Simulation summary

crystal  space group  theory  remark  E_f [eV/atom]  experiment
Nb3Se2  I4/mmm  MACE-MPA-0 (machine-learned potential)  doubtful: it includes the strain energy of another functional's geometry  -0.6  -
Mo3CAs  Cmcm  HSE06  -  -0.1  -
WCoGe  P-62m  MACE-MPA-0 (machine-learned potential)  -  0.0  -
Zr3TiSe2Te6  P2/m  rev-vdW-DF2  -  -1.0  -
Ba2SiSSe3  P21/m  r2SCAN  -  -1.7  -
Ta5Cr  Cmmm  SevenNet-l3i5 (machine-learned potential)  -  0.1  -
CoNi5  P4/mmm  r2SCAN  doubtful: it includes the strain energy of another functional's geometry  0.0  -
YFe4As2  P4_2/mnm  r2SCAN  doubtful  -0.5  -
Cs4BaSrCd2As4  I-42m  r2SCAN  -  -0.8  -
CsInBr3  R-3  GAM  doubtful: it includes the strain energy of another functional's geometry  -1.3  -
Sc8TeSe3  Amm2  r2SCAN  -  -1.0  -
Mn2CoBi3S6  C2/m  PBEsol  -  -0.4  -
Sn3Ge2C3  R3m  revTPSS  -  0.7  -
Ta2W4Ga7B  C2  r2SCAN  -  0.3  -
SrMg5In2  Immm  PBEsol  doubtful: it relaxed to a cell whose proportions differ from the given one's by over 8%  -0.2  -
VRuCoGa  F-43m  MACE-MPA-0 (machine-learned potential)  -  -0.4  -
orthorhombic TlO4Cl  -  MACE-MPA-0 (machine-learned potential)  -  -0.4  formation enthalpy -138 kJ/mol (orthorhombic, 298 K)
Co3Ni4Cu  P4mm  PBEsol  -  0.0  -
Ti9Zn3CN2  P-3m1  r²SCAN+D3(BJ)  -  -0.9  -
MgZnSi2O6  C2/c  SevenNet-l3i5 (machine-learned potential)  -  -2.5  -
Pb4Zr3TiO12  Cm  PBEsol  -  -2.5  -
YSeF  P6_3/mmc  PBEsol  -  -2.9  -
ZrTi3PdAu  I4/mmm  HSE06  doubtful: it relaxed to a cell whose proportions differ from the given one's by over 8%  -0.4  -
InGa3P3Sb  P3m1  PET-OMat-S (machine-learned potential)  -  -0.2  -